Computed values

r²SCAN (VASP) gives substitutional La on the Au site at the (111) intrinsic stacking fault in Au (Fm-3m, No. 225) a lanthanum Bader net charge at the nearest site to the fault plane of 1.7 e, a closest lanthanum–gold contact at the position nearest the plane of the fault of 3.017 angstrom, a distance of the La atom from its nominal position when occupying the site nearest the fault plane of 0.03 angstrom, a Bader charge of La far from the fault of 1.6 e, a shortest La–Au bond length far from the fault of 3.003 angstrom and a distance of the La atom from its ideal site in the bulk-like region far from the fault of 0.00 angstrom.
LC-ωPBE-D3(BJ)/SMD//B3LYP-D4 gives attack by H2O2, with retention of its O–O bond, that ruptures the Sn–O bond of a Sn(OH)2F-OSn(OH)3 cluster representing SnO2 in aqueous medium (1 M etchant, 3 extra explicit solvent waters, competing path to the lowest found, bond from metal to incoming group forms first) (remark: this method missed its lab check; the metal has fewer neighbors than in many solids, so may react far more easily than its film; the metal may hold too few waters; ωB97M-V's barriers on metals are below measured ones; forms with a further bridge, which can be much lower, were left out) a Gibbs energy of activation at 25 °C taken as the largest increase from the reactants or any preceding minimum of 62.0 kJ mol⁻¹.
DFT-r2SCAN gives an O atom (bonded to 3 In and 1 Zn; 1.63 Å from the defect) at an O vacancy holding two H (charge 0; as two H on metals; the missing O was bonded to 3 In; nearest metals In at 1.8 Å, In at 2.2 Å, In at 2.3 Å, In at 3.1 Å and In at 3.3 Å) in amorphous In-Zn oxide (In:Zn = 5:1) (remark: such values missed their lab check; a learned potential made the glass; includes a lasting rearrangement of the glass) a nuclear quadrupole coupling constant C_Q of ¹⁷O of -2.37 MHz and a η (EFG) of 0.88.
LAK on r²SCAN geometries predicts that AlSb (space group F-43m) doped with 2.7×10²⁰ cm⁻³ Te occupying 1.56% of the Sb sublattice (ordered neutral dopants, r2SCAN+rVV10 lattice parameters of the pristine host, spin-orbit coupling neglected) (remark: not checked against measurements) has a penetration of the Fermi level into the conduction band of the impurity-free host with as many electrons in a uniform positive background of 0.112 eV.
HSE06 ΔSCF on r²SCAN geometries predicts that a Ga atom (with a share of the trapped electrons; neighbours O at 1.83, 1.90 and 1.91 Å; nearest metal In at 2.64 Å; 1.48 Å from the defect) at an O vacancy (charge 0; the missing O was bonded to 1 In, 1 Ga and 1 Zn; nearest metals Ga at 1.5 Å, In at 1.8 Å, Zn at 2.5 Å, Ga at 3.3 Å and Ga at 3.5 Å) in amorphous In-Ga-Zn oxide (In:Ga:Zn = 1:4:1) (remark: not checked against measurements; a learned potential made the glass) has a gallium 2p core-level binding energy minus its mean value in the film without defects of -0.78 eV.
PBE0-D3(BJ) on a saddle from the learned potential OrbMol-v2 gives ReF6 + Si2H6 → Re(SiH3)F5 + SiH3F (silylation, gas phase) (remark: not checked against measurements; DFT didn't confirm this saddle; strong spin-orbit coupling is left out) an electronic energy of the doublet transition state relative to the separated reactants of 114.7 kJ mol⁻¹.
DFT-r2SCAN predicts that Na migration by the vacancy mechanism in ScAl (Pm-3m) (on Al's site, paired with a vacancy of Al, rich limits set by the pure elements or spontaneous vacancies, ignoring other compounds) (remark: this method missed its lab check; the whole cell distorts, so it may depend on the cell's size; an upper bound; diffusion in real samples may be far faster) has an activation energy of diffusion with equilibrium vacancies, Sc-rich of 3.38 eV and an activation energy of diffusion with equilibrium vacancies, Al-rich of 4.37 eV.
DFT-PBEsol predicts that Mn at the coincidence interface of Ir(111) with N-terminated WC-type TaN(0001) (one solute atom per 1.02 nm², matched at 16:13 surface cells, rotated by 13.9°, TaN strained by 2.7% and 2.7%) (remark: the same calculation in r2SCAN missed its lab check; an idealized interface, with no sites tried inside the TaN; the fracture surfaces are metastable) has a Δ(2γ_int) per solute atom in the Rice-Wang model, solute on the TaN fracture surface (negative = embrittling) of 0.59 eV.